Calculated properties

1. AgAlTiTe4 (silver aluminum titanium telluride) in I-4: DFT (PBEsol) calculated band gap 0.46 eV
2. pyrochlore Lu2Mn2O7, at a pressure of 4 GPa: DFT (PBEsol) largest spin moment on one atom 2.767 μB
3. MnP-type WP, uniaxial strain ∥ [010]: +1.5%: r2SCAN meta-GGA longest distance from W to its first shell of neighbours 2.556 Å, mean transverse strain -0.326 %
4. LaBiCu2O4 (lanthanum bismuth copper oxide) in P-3m1: DFT (PBEsol) elastic constant C13 87.84 GPa, elastic constant C33 198.9 GPa, elastic constant C44 8.36 GPa, Poisson's ratio (Hill average) 0.405, longitudinal speed of sound in a polycrystal 4.637 km/s, transverse speed of sound in a polycrystal 1.851 km/s
5. Ti-Ag compound TiAg3 in I4/mmm: DFT-LDA transverse speed of sound in a polycrystal 2.100 km/s, elastic Debye temperature 279.0 K
6. Si2SO3 in C2, 54% unlike-species pairs, C2 ordering: SCAN calculated band gap 5.27 eV
7. Cr-Au compound Cr5Au3 in P4/mmm: MACE-MPA-0 (machine-learned potential) shear modulus (Hill average) 46.61 GPa, Young's modulus (Hill average) 123.0 GPa, elastic constant C11 151.9 GPa, elastic constant C12 104.6 GPa, elastic constant C13 99.21 GPa, elastic constant C33 121.9 GPa
8. VGaSe2 (vanadium gallium selenide) in R-3m: mBEEF density of states within about 0.2 eV of the Fermi level 0.565 states/eV per atom, mean Fermi velocity 4.292 10⁵ m/s